First-principles data

crystal & case & theory & remark & E$_t$ − E$_v$ (+1/-1), GaN [eV] \\
\hline
V_O–H pair near the SiO$_2$/GaN heterointerface on the polar faces & 2.5 Å deep in a-SiO$_2$ on Ga-face GaN (0001), interface 1 & TASK & one site in one model; the passivant doesn't stay bonded at the defect; the same calculation in HSE06 missed its lab check & 1.88 \\